{"formula": "baddeleyite-type hafnium(IV) oxide", "case": "(Si_Hf + N_O) complex, charge +3, on the O site with 3 Hf at 2.04 to 2.14 Å, atom: Hf with 6 O at 2.02 to 2.20 Å and 1 N at 2.55 Å, 2.2 Å from the defect", "xc": "r2SCAN ΔSCF", "remark": "such values missed their lab check, which had only other elements; the frozen core may make Hf's shifts 10 to 20% too large", "Hf 4f core-level shift relative to the perfect crystal [eV]": 0.75, "initial-state component of the hafnium 4f XPS chemical shift, referenced to the defect-free host [eV]": 0.79, "screening contribution to the Hf 4f binding-energy shift with respect to the pristine crystal [eV]": -0.04}